a-InGaZnO4 obtained at a quenching rate of 270 K ps⁻¹, O atom (bonded to 2 In and 1 Ga; 2.79 Å from the defect) at interstitial H (charge -1; as a hydroxyl; nearest metals Zn at 2.6 Å, Zn at 2.7 Å, Zn at 2.8 Å, In at 2.9 Å and In at 3.3 Å)
functional: LAK on r2SCAN geometries
remark: such values missed their lab check; a learned potential made the glass; metals trap two of the electrons, and in HSE06 such forms are almost never as stable as charge +1; includes a lasting rearrangement of the glass
nuclear quadrupole coupling constant C_Q of ¹⁷O: 5.31 MHz